Calculated properties

Within r2SCAN with semicore states, the 6 Ga atoms in amorphous indium gallium zinc oxide with an atomic ratio of In:Ga:Zn = 10:1:1 (quenched, defect-free, sample ID 5) (remark: such values missed their lab check; a learned potential made the glass) is found to have a mean absolute ⁷¹Ga NQCC (C_Q) over all Ga nuclei of 17.6 MHz and a mean absolute ⁷¹Ga quadrupolar coupling constant C_Q over the 5 sites coordinated by 4 O atoms of 17.3 MHz.